Computed values

The (010) surface of Ca2PtZn [Amm2] (8.5 Å film) was studied in BLYP, where its workfunction equals 1.65 eV.